First-principles data

Compound, Space group, Theory, Real relative permittivity (n² − k²) at 633 nm, Imaginary part of the dielectric function at 633 nm
tetragonal ZnAu4Cu4, "I4/mmm, No. 139", r2SCAN, -12, 5.6
tetragonal Be12Cr, "I4/mmm, No. 139", r2SCAN, 2.5, 17
tetragonal ZnPtIrZr, "I-4m2, No. 119", r2SCAN, 14, 21
hexagonal Ag6La2Ca, "P6/mmm, No. 191", r2SCAN, -9.6, 9.8
tetragonal Sn2Ni2Y, "I4/mmm, No. 139", r2SCAN, 3.7, 9.1
rhombohedral Pd2Rh7La3, "R-3m, No. 166", r2SCAN, -7.3, 26
trigonal AuPt2, "P-3m1, No. 164", r2SCAN, -17, 19
orthorhombic Ta4Ge2C, "Pbam, No. 55", r2SCAN, 6.0, 21